r²SCAN molecular dynamics gives one impact of a neutral 35 eV Ar atom on bare MgO(100) surface (incident along the normal, aimed at a point 0.1 Å from the middle of the widest gap between the top atoms, on a line that passes 1.40 Å from O at the top and 1.45 Å from Mg at the top, slab at 0 K) (remark: not checked against measurements; one trajectory, not a mean) an exit angle of the reflected Ar (from the normal) of 17 degrees and a scattering angle of the reflected Ar (from its incident direction) of 163 degrees.